Calculations on the (0001) surface of beta-Ge3N4 (space group P63/m) (6.2 Å film) with HSE06@PBE yield an electron affinity of 4.65 eV.
With PBE, we obtain for the trigonal NbYBe2Si2 (11-20) surface (space group P-3m1) (t_film = 5.6 Å) a specific surface energy of 1.76 J/m^2.
Calculations on the (10-10) surface of wurtzite ZnS (space group P63mc) (13.3 Å film) with HSE06@PBE yield a calculated direct gap Eg,dir of 3.306 eV. Experiment gives bulk ZnS (2H, P63mc) a band gap of 3.91 eV (2 K, gap at Gamma).
Calculations on the rock salt HfN (001) surface (space group Fm-3m) (t_film = 11.2 Å) with PBEsol yield a workfunction of 2.35 eV. In experiments on HfN (Fm-3m), the work function is 3.7 eV.
With SevenNet-0 (machine-learned potential), we obtain for MoV3O8 (space group Cm) a G_Hill of 31.28 GPa, an E_Hill of 86.15 GPa, a VRH Poisson's ratio of 0.377, a longitudinal acoustic velocity (polycrystalline average) of 6.215 km s⁻¹, a transverse sound velocity vt of the polycrystalline aggregate of 2.759 km s⁻¹ and a θD from elastic constants of 397.4 K.
With LDA, we obtain for the t-Te (10-11) surface (t_film = 11.6 Å) a workfunction of 4.79 eV. When Te (hexagonal, P3121) is measured, the work function is 4.95 eV.
Calculations on a sheet of Hf2S2TeSe with PBEsol yield a lattice parameter a of 3.688 Å, an average nearest-neighbour interatomic distance of 2.600 Å, a thickness excluding van der Waals radii of 3.285 Å, a mean nearest-neighbour (NN) distance of selenium for a coordination number of 3 of 2.658 Å and a mean nearest-neighbour (NN) distance of tellurium for a coordination number of 3 of 2.882 Å.
With PBE, we obtain for the α-Sn (311) surface (slab thickness 11.8 Å, H-passivated) an electron affinity of 4.46 eV.